- the reaction NHN* → N2* + H* on Rh(100): rev-vdW-DF2 (remark: this method missed its lab check) transition-state energy relative to the adsorbed reactant 0.83 eV
- H₂O* → OH* + H* on Ir(211) at a MeCp precoverage of 1.6 nm⁻², supercell area of 1.82 nm²: rev-vdW-DF2 (remark: this method missed its lab check on clean surfaces' barriers) transition-state energy relative to the adsorbed reactant 0.55 eV, ETS − E(separately adsorbed products) 1.30 eV
- elementary step MoO₂Br₂* → MoOBr₂* + O* on B-covered Mo(321) with 16.2 preadsorbed B atoms per nm², supercell area of 1.11 nm²: optB88-vdW//rev-vdW-DF2 (remark: the same calculation in rev-vdW-DF2 missed its lab check on clean surfaces' barriers; it may split as it lands; the barrier may be too high, as the path starts above the reactants' lowest state; the surface itself rearranges; the layer rearranges into a higher form than its reference, and a lower one may exist; the search may have missed a lower arrangement of the layer; a lower path, on which other bonds change too, may exist; further bonds break past the saddle) transition-state energy relative to the adsorbed reactant 0.98 eV
- the reaction RuCl2(CO)3* → RuCl(CO)3* + Cl* on Ru(0001) precovered with 3.9 C2H5 per nm², 1.02 nm² cell: r2SCAN+rVV10//rev-vdW-DF2 (remark: the same calculation in rev-vdW-DF2 missed its lab check on clean surfaces' barriers; the saddle has no imaginary mode on a rigid slab; the layer rearranges into a higher form than its reference, and a lower one may exist) transition-state energy relative to the adsorbed reactant 0.34 eV, apparent activation energy relative to the gas-phase reactant -4.40 eV, ETS(covered) − ETS(clean), both relative to the gas phase 0.96 eV